| Formula | Symmetry | Case | Theory | HSE06 adsorption energy of H [eV] |
|---|---|---|---|---|
| ZrCu<sub>2</sub>Rb<sub>2</sub>S<sub>4</sub>(001) surface | P4<sub>2</sub>/mcm, tetragonal | slab: large | the study of adsorption in HSE06 (starting from r2SCAN+rVV10's structures) | 1.28 |